Calculated properties

* α-cristobalite SiO$_{2}$(101) surface with 2.4 trimethylsiloxy and 2.4 OH groups per nm², band of the symmetric Si-C stretch of CH3 bonded to Si (one mode per cell) at the reacting site after the step O-H* + SiMe3(NMe2) → O-SiMe3* + HNMe2, 1.6 nm² cell: rev-vdW-DF2 (remark: one of several forms of this termination; the product may have lower forms) d$_{avg}$ of the bonds involved in the stretching mode 1.875 Å